Calculated properties

r²SCAN run on HfZrNbN₃ (010) (No. 44), 9.0-Å-thick slab finished: E_surf = 1.59 J m-2
LDA (VWN) run on MnS (Fm-3m), (001) surface, 14.9 Å film (remark: not the ground state; doubtful: it includes the strain energy of another functional's geometry) finished: E_surf = 0.64 J m-2
GGA-PBEsol run on Sc₂Ge₂Se₅ (No. 164) finished: calculated smallest direct gap = 0.704 eV
GGA-PBEsol run on CsI3 (Pnma), (001) surface, 10.1 Å film finished: ionization potential (IP) = 5.92 eV
r²SCAN run on MnCo₂Ni (No. 25), neutral V_Co defect (next to 6 Co, 4 Mn and 2 Ni), supercell size: 32 atoms finished: average DOS within approximately ±0.4 eV of the Fermi level = 0.794 states/eV per atom, spin polarization around the Fermi energy = -58.22 %, net spin magnetization integrated over the cell = 60.59 μB, largest local spin magnetic moment μ_spin = 3.451 μB
GGA-PBEsol run on rutile cobalt(II) fluoride (100), 6.9-Å-thick slab finished: mean NN distance = 1.957 Å, film thickness t from the outermost nuclear positions = 6.596 Å, min. internuclear distance = 1.939 Å
r²SCAN run on Ba₂YCu₃O₈ (No. 123), S_O defect (site 1 of 3), 12.5% S-doped finished: ⟨d⟩ from the doped site to its 2 NNs = 2.364 Å, per-atom volume change ΔV/V0 = 6.867 %
SevenNet-l3i5 (machine-learned potential) run on Nb3VN4 (P-6m2), (11-20) surface, 5.8 Å film finished: E_surf = 1.65 J m-2
LDA run on FeB-type HfSi (Pnma), (100) surface, 10.3 Å film (remark: doubtful: it includes the strain energy of another functional's geometry) finished: E_surf = 2.75 J m-2
PW91 run on Hg2PBr (R3m), (11-20) surface, 8.7 Å film (remark: doubtful: it includes the strain energy of another functional's geometry) finished: E_surf = 0.03 J m-2
GGA-PBE run on SrY₂B₂O₇ (No. 155) finished: effective mass of electrons = 0.59 mₑ
GGA-PBEsol run on MnFe₅ (100) (No. 12), 13.6-Å-thick slab finished: work function Φ = 4.37 eV
HSE06@PBE run on Al2GaP2As (P3m1), (11-20) surface, 5.9 Å film finished: ionization potential (IP) = 5.92 eV
HSE run on GeBi₂Te₄, Pb_Bi defect in a sheet, +1% in-plane biaxial strain, 1 in 8 substituted (remark: doubtful) finished: net spin magnetization integrated over the cell = 0.500 μB, largest local spin magnetic moment μ_spin = 0.034 μB
GGA-PBEsol run on B2 nickel monoaluminide (110), 8.2-Å-thick slab (remark: doubtful: it includes the strain energy of another functional's geometry) finished: E_surf = 1.83 J m-2
MACE-MPA-0 (machine-learned potential) run on cadmium oxide (CdO) (No. 216), (110) face, 10.9-Å-thick slab finished: E_surf = 0.71 J m-2 [measured: CdO (Fm-3m): mean surface energy = 0.5 J/m² (rough surface enthalpy from heat of dissolution of powder, heat of solution calorimetry)]